DFT (r2SCAN) run on HfZr₂NbN₄ (space group P-6m2, hexagonal) (remark: without LO-TO splitting) finished: highest-frequency Γ mode without LO–TO splitting = 653 cm-1
optB88-vdW run on AgSn3 (space group P-6m2) (remark: without LO-TO splitting) finished: highest-frequency Γ mode without LO–TO splitting = 119 cm-1